Calculated properties

hafnium zirconate (P-1), substitutional Co on the Zr site (Co_Zr), ordered alloy, under the most favorable growth conditions for the defect, Δμ_Co = -1.77 eV and Δμ_Zr = -9.04 eV relative to the elemental phases by r2SCAN with HSE06 band edges (remark: not checked against measurements) => formation energy with Fermi level at valence band top (charge +1) 1.96 eV, formation energy with Fermi level at valence band top (charge 0) 2.84 eV, formation energy with Fermi level at valence band top (charge -1) 4.17 eV, formation energy with Fermi level at valence band top (charge -2) 6.57 eV, formation energy with Fermi level at valence band top (charge -3) 11.80 eV, formation energy with Fermi level in mid gap 1.19 eV